Calculated properties

crystal  space group  case  method  remark  result
IrO₂ (iridium dioxide)  P4₂/mnm  substitutional Sc on the Ir site (Sc_Ir)  optB86b-vdW on r2SCAN geometries  not checked against measurements  solution energy (against bulk Sc and bulk Ir) -6.67 eV
the gas-phase silylation NbBr5 + SiH2Cl2 → Nb(SiHCl2)Br4 + HBr  -  -  transition-state theory with Eckart tunneling on r2SCAN-D4//ωB97X-D3(BJ)  not checked against measurements  log10 of the rate constant in cm³ molecule⁻¹ s⁻¹ (100 °C, high-pressure limit) -31.9; log10 of the rate constant in cm³ molecule⁻¹ s⁻¹ (200 °C, high-pressure limit) -28.4; log10 of the rate constant in cm³ molecule⁻¹ s⁻¹ (300 °C, high-pressure limit) -26.0; log10 of the rate constant in cm³ molecule⁻¹ s⁻¹ (400 °C, high-pressure limit) -24.4
hydroxylated α-cristobalite SiO₂(101) (single silanols, 4.9 OH/nm²)  -  band of the O-H stretch of weakly hydrogen-bonded OH bonded to Si (the lower in wavenumber of 2 such; one mode per cell) at the reacting site after the step O-H* + MoCl5 → O-MoCl4* + HCl, supercell cross-section 1.6 nm²  rev-vdW-DF2  not checked against measurements; the product may have lower forms  infrared intensity (per cell, field normal to the surface) 160 km/mol
inward migration of O at Si-terminated C49-TiSi₂(021)  -  axes a < c < b, the most weakly bound atom of an adsorbed layer of 4.9 O atoms/nm² (4 per cell), with the others left on the surface, from its most stable site up to 2.37 Å deep to that 2.37 to 4.73 Å deep  RPBE on rescaled rev-vdW-DF2 geometries  not checked against measurements; the real surface would probably be partly covered by its own adatoms  overall barrier (without zero-point energy) 1.77 eV
MgZnO₂ (Pmc21) with 12.5% of the Mg sites occupied by W (2.6×10²¹ cm⁻³)  -  long-range-ordered alloy, regularly spaced neutral dopants, constrained to the pristine r2SCAN cell, no SO coupling  TASK on r2SCAN geometries  not checked against measurements; the host is distorted throughout the cell  magnetic moment per dopant 2 μB; magnetic moment on W 1.48 μB; magnetic moment on W's neighbors 0.14 μB
Ge4SeS3  P-1  interstitial Mg, an ordered alloy  HSE06 hybrid DFT  the guest may have taken a host atom's site  distance from the Mg atom to its nearest neighbour, S (charge 0) 2.45 Å
amorphous phase of In-Ga-Zn-O with 3:1:1 cation stoichiometry  -  In atom (bonded to 5 O; 3.14 Å from the defect) at an O vacancy holding one H (charge +1; as H on metal; the missing O was bonded to 2 In, 1 Ga and 1 Zn; nearest metals Ga at 1.8 Å, Zn at 2.3 Å, In at 2.6 Å, In at 2.9 Å and In at 3.1 Å)  LAK on r2SCAN geometries  such values missed their lab check, which had only other elements; a learned potential made the glass  quadrupole coupling C_Q of ¹¹⁵In 322 MHz
sphalerite-type cadmium telluride  -  substitutional Mo on the Cd site (Mo_Cd), each chemical potential set to the energy per atom of the pure element  HSE06 hybrid DFT  a hybrid suits this metal reservoir poorly; not checked against measurements  formation energy with Fermi level in mid gap 2.90 eV; most stable charge with Fermi level in mid gap 1 e; formation energy with Fermi level at valence band top (charge +2) 1.73 eV; formation energy with Fermi level at valence band top (charge +1) 2.12 eV; formation energy with Fermi level at valence band top (charge 0) 3.03 eV
hexagonal lanthana  P3̄m1  O self-interstitial adjacent to substitutional Hf on the La site (Oᵢ–Hf_La), charge -1, C3 but nearly C3v symmetry, atom: the defect's O, with 1 Hf, 7 O and 3 La as neighbours  r2SCAN meta-GGA  the structure may be metastable in r2SCAN  single-atom (Einstein) wavenumber (stiffest axis, with all other atoms held) 669 cm-1; single-atom (Einstein) wavenumber (middle axis, with all other atoms held) 294 cm-1; single-atom (Einstein) wavenumber (softest axis, with all other atoms held) 293 cm-1
Mn interstitial in a-HfO₂  -  q = +1, ensemble mean over amorphous models, lowest-energy site in each  r2SCAN meta-GGA  this method missed its lab check; a learned potential made the glass; an electronic state is unsure; charge or spin leaves the guest in some cells  distance from Mn to its nearest atom 2.00 Å
zinc-blende ZnS  F4̄3m  H interstitial adjacent to substitutional Ag on the Zn site (Hᵢ–Ag_Zn), charge 0, C3v symmetry, local vibrational mode: the 2nd highest of 4, a bend or wag of H across its bond to S, 2-fold degenerate  r2SCAN meta-GGA  -  isotope shift of the harmonic wavenumber (D in place of the defect's H) -132.2 cm-1; harmonic H/D wavenumber ratio (D in place of the defect's H) 1.342
Se-substituted GaAlAs₂ (P-4m2, 3.12% of As atoms replaced, dopant density 6.8×10²⁰ cm⁻³)  -  long-range-ordered alloy, regularly spaced neutral dopants, constrained to the pristine r2SCAN cell, no SO coupling  HSE06 on r2SCAN geometries  not checked against measurements; the sampled k-points may miss some valleys  Fermi level above the conduction band edge 0.421 eV